wz-ZnS with a cation-site Cd concentration of 4.17%, unstressed, disorder represented by a single Zn46Cd2S48 quasirandom cell | DFT (PBEsol) (remark: not checked against measurements) | static permittivity perpendicular to c (at fixed strain): 8.71 | static permittivity along c (at fixed strain): 9.26 | optical permittivity perpendicular to c: 6.00 | optical permittivity along c: 6.13
wurtzite Zn0.67Mg0.33O with Sc on 12.5% of the cation sites and compensating vacancies on 6.25% of the cation sites, stress-free, one quasi-random Zn23Mg16Sc6O48 cell | DFT (PBEsol) (remark: not checked against measurements) | static permittivity perpendicular to c (at fixed strain): 8.17 | static permittivity along c (at fixed strain): 12.03